Simulation summary

formula  case  functional  remark  Arrhenius activation energy of the reaction from the adsorbed state (250 °C) [eV]  log10 of the rate constant of the reaction from the adsorbed state in s⁻¹ (250 °C)  log10 of the reverse rate constant in s⁻¹ (250 °C)  log10 of the reaction probability per collision (250 °C)
a-SiO2 slab with 4.1 surface OH per nm²  reaction O-H* + Hf(NMe2)4 → O-Hf(NMe2)3* + HNMe2 (Hf(NMe2)4 = tetrakis(dimethylamido)hafnium) at a full inhibitor layer of trimethoxy(phenyl)silane (bound by SiPh(OMe)3 + H* → SiC8H11O2* + CH4O; 2.1 per nm²), less one molecule per cell,, 1.45 nm² surface unit cell, gas-phase pressure of 10 Pa  transition-state theory on rev-vdW-DF2//r2SCAN+rVV10  not checked against measurements; a higher saddle may lie on the way; an unconfirmed saddle; one patch of a glass that a learned potential made; the reference layer relaxed to a lower form; the slab has a lower form; with estimated vibrations  0.27  8.2  0.5  -3.1